crystal	case	method	remark	XPS chemical shift of Al 2p3/2 from the substrate component [eV]	initial-state contribution to the Al 2p3/2 core-level shift relative to the substrate peak [eV]	Al 2p3/2 core-level shift from the substrate line (final-state part only) [eV]
amorphous Al2O3 surface with OH at an areal density of 7.2 nm⁻²	Al atom (bonded to 3 N, and to O of the surface) of intact adsorbed Al(NMe2)3, at a coverage of 0.90/nm²	r²SCAN ΔSCF on r²SCAN+rVV10 geometries	its lab check passed, but had no case like this; one small patch, and a learned potential made the glass; the surface is metastable, as it has a lower form; at best metastable, as a reacted form is lower; a bond of the surface opens	-0.33	-0.35	0.02